Simulation summary

SevenNet-0 (machine-learned potential) run on In4BAs4Sb [R3m] finished: modulus of rigidity (Hill average) = 6.43 GPa, Young's modulus (Voigt–Reuss–Hill average) = 18.43 GPa, elastic tensor component C11 = 50.02 GPa, elastic tensor component C12 = 46.36 GPa, elastic tensor component C13 = 34.43 GPa, elastic tensor component C33 = 85.08 GPa
r2SCAN meta-GGA run on In3Ga2AlSb6 [C222] finished: density = 5.365 g cm⁻³, mean nearest-neighbour (NN) spacing = 2.718 angstrom, unit-cell parameter a = 6.340 angstrom, lattice parameter b = 19.01 angstrom, lattice constant c = 6.375 angstrom, average Sb-site bond length (4 nearest neighbors) = 2.752 angstrom
DFT (PBEsol) run on Ti2Cr [Cmcm], uniaxially strained by +2.4% along [010] (remark: without LO-TO splitting) finished: highest-frequency Γ mode without LO–TO splitting = 262 cm-1
SCAN run on TaPd [P4/nmm] finished: DOS within ~0.2 eV of E_F = 0.492 states/eV per atom, average band velocity magnitude at E_F = 4.985 10⁵ m/s
B3PW91 run on Tl2PdHgCl6 [C2/m], [001]–[010] shear strain: +4.5% finished: calculated E_g^dir = 3.254 eV
r2SCAN meta-GGA run on HfTi2ZrO8 [Imm2] finished: volume per atom = 11.5 Å^3/atom
optPBE-vdW run on LaGaSi2 [P-3m1], constrained to the LaAlSi2 lattice finished: DOS within ~0.2 eV of E_F = 0.427 states/eV per atom
r2SCAN meta-GGA run on Ga2Al4PNAs4 [Cm] finished: maximum zone-centre phonon frequency ω_max of the modelled cell = 616.5 cm-1, energy of mixing ΔE_mix (reference states: GaAl2NAs2 and GaAl2PAs2, both in space group Imm2) = 23.39 meV/atom
DFT (PBEsol) run on PTaO4 [Amm2] finished: volume per atom = 16.5 Å^3/atom
MS2 run on Al3As2Sb [P3m1], +2% equibiaxial strain in (0001) finished: volume per atom = 25.7 Å^3/atom
DFT (PBEsol) run on BaInN [P4/nmm] finished: lowest zone-centre optic mode frequency (negative when imaginary) = 60.12 cm-1
HISS run on TaRuRh2 [P4/mmm] finished: lowest zone-centre optic mode frequency (negative when imaginary) = 135.2 cm-1